Computed values

Task: estimate the HSE06 result for (O$_{2}$)_i in amorphous In–Ga–Zn–O (In:Ga:Zn = 2:1:2) (next to a cavity, relaxed structure at charge 0: triplet O$_{2}$ bound to In through one O at 2.57 Å, second O not metal-bound) (remark: a learned potential made the glass; not checked against measurements, and a related check on crystals missed; one site in one model).
Answer: transition level below conduction band (0/-2) 0.56 eV, transition level below conduction band (0/-1) 0.81 eV and transition level below conduction band (-1/-2) 0.31 eV

Task: estimate the r2SCAN result for O interstitial in amorphous InGaZnO$_{4}$ (cooling rate 270 K/ps) (at a site where it rests at charge 0 as a peroxide ion, with O bonded to Zn at 1.91 Å, Ga at 2.05 Å, and O bonded to Ga at 1.98 Å, Zn at 1.99 Å) (remark: a learned potential made the glass; not checked against measurements, and a related check on crystals missed; a single hole may be bound too weakly; one site in one model).
Answer: transition level below conduction band (0/-1) 1.04 eV, transition level below conduction band (-1/-2) 0.71 eV, transition level above valence band (0/-1) 0.28 eV and transition level above valence band (-1/-2) 0.61 eV

Q: What does r2SCAN give for nitrogen incorporated in place of oxygen in an amorphous Ga-Zn-O network (Ga-to-Zn ratio of 2 to 1) (3-fold O site, pre-defect bonds to Ga of 1.86/1.92/2.02 Å) (remark: a learned potential made the glass; not checked against measurements, and a related check on crystals missed; a single hole may be bound too weakly; one site in one model; includes a lasting rearrangement of the glass)?
A: The transition level below conduction band (+1/0) is 1.44 eV and the transition level above valence band (+1/0) is 0.10 eV.

Task: estimate the DD-PBE0 result for self-trapped holes (a peroxide at charge +2) in amorphous In-Zn oxide (In:Zn = 1:2) (on atoms within a few Å of an O site at the top of the valence band, originally bonded to Zn at 1.87 Å, Zn at 1.90 Å, Zn at 1.92 Å) (remark: a learned potential made the glass; not checked against measurements, and a related check on crystals missed; one site in one model).
Answer: transition level below conduction band (+2/0) 1.53 eV and transition level above valence band (+2/0) 1.20 eV

Task: estimate the r2SCAN result for nitrogen incorporated in place of oxygen in an amorphous In-Ga-O network (In-to-Ga ratio of 2 to 1) (original O-site coordination: 1 Ga + 2 In at 1.85, 2.07 and 2.11 Å, respectively) (remark: a learned potential made the glass; not checked against measurements, and a related check on crystals missed; a single hole may be bound too weakly; one site in one model; may include the glass's own relaxation).
Answer: transition level below conduction band (+1/0) 1.06 eV, transition level below conduction band (0/-1) 0.26 eV, transition level above valence band (+1/0) 0.44 eV and transition level above valence band (0/-1) 1.25 eV

Task: estimate the DD-PBE0 result for self-trapped holes (a peroxide at charge +2) in amorphous In-Ga oxide (In:Ga = 1:2) (on atoms within a few Å of an O site at the top of the valence band, originally bonded to Ga at 1.95 Å, In at 2.14 Å, In at 2.23 Å) (remark: a learned potential made the glass; not checked against measurements, and a related check on crystals missed; a single hole may be bound too weakly; one site in one model).
Answer: transition level below conduction band (+2/+1) 1.69 eV, transition level below conduction band (+1/0) 2.18 eV, transition level above valence band (+2/+1) 2.23 eV and transition level above valence band (+1/0) 1.74 eV

Task: estimate the DD-PBE0 result for a single F-for-O substitution in an amorphous oxide with cation composition In:Ga:Zn = 3:2:1 (mean across sites) (remark: a learned potential made the glass; not checked against measurements; some of its traps are shallow in r2SCAN, and may ionise in a larger cell).
Answer: transition level below conduction band (+1/-1) -0.51 eV

Q: What does HSE06 (relaxed in HSE06) give for chlorine incorporated in place of oxygen in an amorphous In-Zn-O network (In-to-Zn ratio of 5 to 1) (3-fold O site, pre-defect bonds to In of 2.04/2.07/2.11 Å) (remark: a learned potential made the glass; not checked against measurements; one site in one model)?
A: The transition level below conduction band (+1/-1) is -1.71 eV.